* BaCu2Al [P63/mmc], (10-10) surface, 11.1 Å film: r2SCAN+SOC surface energy 1.1 J m-2
* (110) NaMnSi2O6 clinopyroxene surface, t_film = 12.6 Å: BLYP EA 4.9 eV
* (100) In3Se2 surface [No. 43], t_film = 12.1 Å: HSE06 (remark: doubtful: it includes the strain energy of another functional's geometry) surface energy 0.1 J m-2
* MgIrZn2 [No. 69]: WC density of states N(E) averaged over approximately E_F ± 0.4 eV 0.345 states/eV per atom
* RhCo8S8 [I4/mmm], P substituting for S (5-fold site), 1 in 16: HSE06 density of states N(E) averaged over approximately E_F ± 0.4 eV 0.281 states/eV per atom
* Ta2GaC MAX phase, Ni_{Ga} center, 1 out of 8: r2SCAN (remark: doubtful) substitution energy 0.9 eV
* Ba2ScO4 [No. 139]: WC theoretical band gap 0.0 eV
* (110) Sc4PS4 surface [No. 87], t_film = 5.8 Å: PBEsol density of states N(E) averaged over approximately E_F ± 0.2 eV 0.585 states/eV per atom
* Nb2AgF12 [P-1]: HSE06+D3(BJ) density of states N(E) averaged over approximately E_F ± 0.4 eV 0.188 states/eV per atom
* Ti2Si2MoC5 [No. 160], Ga_{Si} center (site 2 of 2), 1 out of 8: r2SCAN+D3(BJ)-ATM substitution energy 1.2 eV
* Ca4In2O [I41/amd], (001) surface, 13.7 Å film: vdW-DF-cx workfunction 2.6 eV
* Ti3InN2 [P63/mmc], neutral Ti vacancy (3-fold site), 48-atom cell: r2SCAN density of states N(E) averaged over approximately E_F ± 0.4 eV 0.474 states/eV per atom
* TaSn3S2Se6 [No. 156], V_{Se}[0] center (site 1 of 6), 48-atom supercell: TM (remark: doubtful: the average over energy may be far from the value at the Fermi level itself, and can even change the other way) density of states N(E) averaged over approximately E_F ± 0.4 eV 0.163 states/eV per atom
* TaSi3C4 [Amm2]: vdW-DF-cx density of states N(E) averaged over approximately E_F ± 0.4 eV 0.271 states/eV per atom
* Ca2Ga2O5 [No. 46], Al_{Ga} center (6-fold site), 1 out of 8: r2SCAN length of lattice vector a 14.61 angstrom, unit cell dimension b 5.529 angstrom, unit cell dimension c 5.324 angstrom, doped-site bond distance d_avg, averaged over the 6 nearest neighbours 1.937 angstrom, relative change in mean atomic volume -1.069 %
* VRh3 [P63/mmc], (0001) surface, 6.4 Å film: HSE12 workfunction 4.9 eV
* PtNi3 [No. 65], V_{Ni}[0] center (site 2 of 3), 32-atom supercell: r2SCAN avg. 1NN radial relaxation around the defect (+ outward, − inward) -0.019 angstrom, largest displacement of a host atom 0.054 angstrom
* (11-20) TaMo5 surface [No. 164], t_film = 4.5 Å: HSE06 (remark: doubtful: it includes the strain energy of another functional's geometry) surface energy 3.1 J m-2
* CoPtCuAl5, slab cut parallel to the (110) plane, ≈8 Å thick, Al → Ti substitution at the outermost Al sites: r2SCAN workfunction 4.3 eV
* W4Mo3 [C2/m], (001) surface, 10.4 Å film: PBEsol workfunction 4.2 eV
* Ta3Mo2 [No. 139], Pb_{Mo} center, 1 out of 10: r2SCAN+rVV10 substitution energy 1.5 eV
* YHg3 [P63/mmc], (0001) surface, 9.7 Å film: TM workfunction 3.9 eV
* Mg6Ag5Sn [No. 71], As_{Sn} center, 1 out of 4: HSE06 density of states N(E) averaged over approximately E_F ± 0.4 eV 0.242 states/eV per atom
* CdAs4 [No. 14], Pb_{As} center (4-fold site), 1 out of 24: r2SCAN density of states N(E) averaged over approximately E_F ± 0.4 eV 0.116 states/eV per atom
* (010) NpPt surface [No. 63], t_film = 20.6 Å: r2SCAN (remark: doubtful: it includes the strain energy of another functional's geometry) surface energy 1.3 J m-2
* Ti2Ta [No. 11]: PBEsol density of states N(E) averaged over approximately E_F ± 0.4 eV 1.466 states/eV per atom
* SrSeO3 (strontium selenite) [No. 62], (100) surface plane, t_film = 6.2 Å: HSE06 theoretical band gap 5.7 eV
* Sc2CrC2 [C2/m], Mn substituting for Cr, 1 in 6: SevenNet-0 (machine-learned potential) substitution energy 0.1 eV
* InCu3O2 [No. 72], V_{Cu}[0] center (site 1 of 2), 36-atom supercell: LDA density of states N(E) averaged over approximately E_F ± 0.4 eV 0.216 states/eV per atom
* HfNi3Ge2 [P63/mmc], neutral Hf vacancy, 36-atom cell, from the pure elements: HSE06 (remark: doubtful: it includes the strain energy of another functional's geometry) formation energy E_f 3.4 eV
* Co3GaN [R-3m], O substituting for N, 1 in 7: HSE06 (remark: doubtful: the cells may be in different spin or electronic states, so their differences needn't come from the stated change) net spin magnetisation per cell 22.09 μB, maximum site-projected spin moment 1.303 μB
* (010) V2Ru surface [No. 63], t_film = 12.6 Å: LDA (remark: doubtful: it includes the strain energy of another functional's geometry) surface energy 2.8 J m-2